Computed values

DFT (LDA) gives the (110) surface of LiBi (space group P4/mmm) (7.1 Å film) (remark: doubtful: it includes the strain energy of another functional's geometry) a surface energy per unit area of 0.62 J m-2.
DFT-PBE predicts that the (100) surface of NiZnAl2 (space group P21/m) (12.4 Å film) has a surface energy per unit area of 1.11 J m-2.
DFT-r2SCAN gives the B6Ce(111) surface (space group Pm-3m) (7.1 Å film) (remark: doubtful: it includes the strain energy of another functional's geometry) a surface energy per unit area of 1.48 J m-2.
DFT (LDA) gives the (010) surface of TiCoNi2Si2 (space group Pmc21) (20.5 Å film) a surface energy per unit area of 2.65 J m-2.
As measured, MgO (phase not stated) has a surface energy of 1.2 J/m² (single crystal, 77 K, approximate mean effective surface energy to initiate cleavage, pre-cracked and tested at -196 C, double-cantilever beam cleavage). DFT (LDA) predicts that the B4 MgO(11-20) surface (9.9 Å film) (remark: doubtful: it includes the strain energy of another functional's geometry) has a surface energy per unit area of 1.73 J m-2.
MACE-MPA-0 (machine-learned potential) gives the (110) surface of TiAu2 (space group I4/mmm) (12.1 Å film) a surface energy per unit area of 1.08 J m-2.
MEAM (force field) gives the (111) surface of Co3Mn (space group Pm-3m) (7.9 Å film) a surface energy per unit area of 1.75 J m-2.
MACE-MPA-0 (machine-learned potential) predicts that the CuPt-ordered AlAs2Ga(11-20) surface (6.1 Å film) has a surface energy per unit area of 0.62 J m-2.
DFT-PBEsol gives the orthorhombic B4Fe(010) surface (7.9 Å film) a surface energy per unit area of 3.90 J m-2.
DFT-r2SCAN gives the γ-CuTi-type AgTi(110) surface (6.1 Å film) (remark: doubtful: it includes the strain energy of another functional's geometry) a surface energy per unit area of 1.79 J m-2.
SevenNet-0 (machine-learned potential) gives the PdRh(110) surface (space group P4/mmm) (9.6 Å film) a surface energy per unit area of 1.42 J m-2.
PBE+D3(BJ) gives the AlAsGa2Sb2(100) surface (space group I-4m2) (8.0 Å film) (remark: doubtful: it includes the strain energy of another functional's geometry) a surface energy per unit area of 0.74 J m-2.
PET-OMat-S (machine-learned potential) gives the As2BeGe(11-20) surface (space group R3m) (7.7 Å film) a surface energy per unit area of 0.71 J m-2.
PET-MAD-S 1.6 (machine-learned potential) predicts that the (100) surface of ZnCl2 (space group Pna21) (12.8 Å film) has a surface energy per unit area of 0.34 J m-2.
PET-MAD-S 1.6 (machine-learned potential) predicts that the GaInSb2(11-20) surface (space group P3m1) (6.7 Å film) has a surface energy per unit area of 0.45 J m-2.
SevenNet-0 (machine-learned potential) predicts that the GeNiSiTi(100) surface (space group Pmn2_1) (5.8 Å film) has a surface energy per unit area of 1.07 J m-2.
As measured, Al2O3 (phase not stated) has a mean surface energy of 0.905 J/m² (polycrystal). SevenNet-0+D3(BJ) (machine-learned potential) predicts that the (110) surface of θ-Al2O3 (space group C2/m) (11.4 Å film) has a surface energy per unit area of 2.27 J m-2.
In the lab, HfC (phase not stated) shows a mean surface energy of 1.825 J/m² (1773 K, multiphase equilibrium). PW91 gives the (110) surface of rock-salt HfC (space group Fm-3m) (11.5 Å film) (remark: doubtful: it includes the strain energy of another functional's geometry) a surface energy per unit area of 3.59 J m-2.
DFT-PBE gives the AlMg(10-10) surface (space group R-3m) (6.1 Å film) (remark: doubtful: it includes the strain energy of another functional's geometry) a surface energy per unit area of 0.75 J m-2.
In experiments on Ta (Im-3m), the mean surface energy is 2.5 J/m² (at the melting point). PET-OMat-S (machine-learned potential) gives the Ta(110) surface (space group Im-3m) (9.3 Å film) a surface energy per unit area of 2.21 J m-2.
DFT-PBEsol gives the (010) surface of BiSbSTe2 (space group Pm) (10.5 Å film) a surface energy per unit area of 0.41 J m-2.
PET-OMat-S (machine-learned potential) gives the Al5Co2(110) surface (space group C2/m) (10.4 Å film) a surface energy per unit area of 1.65 J m-2.
In the lab, Zr (α (hcp), P63/mmc) shows a mean surface energy of 1.9 J/m². DFT (LDA) gives the fcc Zr(001) surface (6.7 Å film) (remark: doubtful: it includes the strain energy of another functional's geometry) a surface energy per unit area of 1.63 J m-2.
PET-OMAD-S+D3(BJ) (machine-learned potential) gives the AgFSeSr(100) surface (space group P4/nmm) (6.3 Å film) a surface energy per unit area of 1.12 J m-2.